| Formula | Symmetry | System | Functional | Remark | Result |
|---|---|---|---|---|---|
| ZrS₃ | P2₁/m | nanosheet, 1-layer-thick film | DFT-LDA | - | ionization energy 5.98 eV |
| TaNb₂Ge₆ | C222 | - | DFT (r2SCAN) | - | formation energy per atom -0.29 eV per atom |
| MnCo₃Al₂ | P4/mmm | (101)-oriented surface, film 5.4 angstroms in thickness | DFT (r2SCAN) | - | density of states within about 0.2 eV of the Fermi energy 0.404 states/eV per atom; spin polarization around the Fermi energy -7.10 %; largest on-site spin moment 3.783 μ_B |
| MnPd₄ | I4/m | - | PET-OMat-S (machine-learned potential) | not the ground state | formation energy per atom -0.19 eV per atom |